Simulation summary

We ran HSE06 with spin-orbit coupling on NaPaO3 [Pm-3m] and found that its linear-in-k spin-splitting parameter of the conduction band edge from HSE06 is 0.00 eV Å, its proportion of Rashba-type spin texture at the CB edge calculated with HSE06 is 0.00 %, its valley splitting at the valence band maximum (HSE06) is 0.000 meV and its HSE06+SOC band gap indirectness (E$_{dir}$ − E$_g$) is 0.00 eV.